First-principles data

formula  space group  theory  remark  ΔE$_{mix}$ vs. P213 RuGe and P213 MoGe [meV atom⁻¹]
MoRuGe2  P21  LAK  doubtful: it includes the strain energy of another functional's geometry  35.87